| Formula | Symmetry | System | Functional | Remark | Result |
|---|---|---|---|---|---|
| 4H-SiC | P63mc, No. 186 | niobium incorporated on the silicon sublattice, 4H, Si(k) site, q = +1, defect concentration 1×10²⁰ cm⁻³, free-carrier scattering neglected | PBEsol (partly with r2SCAN force constants) + T-matrix and Boltzmann transport | the same calculation in r2SCAN missed its lab check on dopants that give free carriers; the defect's scattering is probably a little low; from a small supercell, whose images affect the defect strongly | mean phonon-defect scattering rate (2 THz) 1.0 ns⁻¹; mean phonon-defect scattering rate (3 THz) 9.7 ns⁻¹; mean phonon-defect scattering rate (4 THz) 160 ns⁻¹; mean phonon-defect scattering rate (6 THz) 180 ns⁻¹; mean phonon-defect scattering rate (8 THz) 88 ns⁻¹; mean phonon-defect scattering rate (12 THz) 72 ns⁻¹ |
| alpha-Ga2O3 | R-3c | vacancy on O's site, neutral, 1e20 defects/cm³ | r2SCAN + T-matrix and Boltzmann transport | this method missed its lab check; the change in the bonds probably reaches beyond the atoms calculated; a lower structure may have been missed; this charge state may not be the stable one | mean phonon-defect scattering rate (1.5 THz) 100 ns⁻¹; mean phonon-defect scattering rate (2 THz) 6.2 ns⁻¹; mean phonon-defect scattering rate (3 THz) 30 ns⁻¹; mean phonon-defect scattering rate (4 THz) 60 ns⁻¹; mean phonon-defect scattering rate (6 THz) 80 ns⁻¹; mean phonon-defect scattering rate (8 THz) 92 ns⁻¹ |